{"formula": "TaMo4S10", "sg": "#8", "xc": "rVV10", "atomic volume [A^3/atom]": 18.7}